According to r2SCAN linear response, Monte Carlo, AgMg2F6 in P42/mnm, no. 136 (transition: Néel) has a linear-response Néel temperature TN of 4.0 K.

At the r2SCAN linear response, Monte Carlo level, BaNdCuO2(BO3) in P4bm, no. 100 shows a linear-response Néel temperature TN of 192 K.

At the r2SCAN linear response, Monte Carlo level, SrNd2Cu2O6 in I4/mmm, no. 139 shows a linear-response Néel temperature TN of 290 K.

According to r2SCAN linear response, Monte Carlo, OsSbO4 in P21/m, no. 11 has a linear-response Néel temperature TN of 684 K.

According to r2SCAN linear response, Monte Carlo, CoO in Ama2 has a linear-response Néel temperature TN of 451 K. Measurements on CoO (cubic, Fm-3m) find a Néel temperature of 291 K.

According to r2SCAN linear response, Monte Carlo, Li2Fe2Ru2O9 in P-3c1, no. 165 (transition: Néel) has a linear-response Néel temperature TN of 846 K.

According to r2SCAN+U linear response, Monte Carlo, NiFe2F8 in C2 (transition: Néel) has a linear-response Néel temperature TN of 270 K.

According to r2SCAN linear response, Monte Carlo, CrMoO3 in P2/c has a linear-response Néel temperature TN of 652 K.

At the r2SCAN linear response, Monte Carlo level, BiOsO4 in P-1, no. 2 shows a linear-response Néel temperature TN of 477 K.

According to r2SCAN linear response, Monte Carlo, LiPbNdIrO6 in P21 (transition: Néel) has a linear-response Néel temperature TN of 157 K.

At the r2SCAN linear response, Monte Carlo level, MgOs2O6 in P42/mnm, no. 136 (transition: Néel) shows a linear-response Néel temperature TN of 759 K.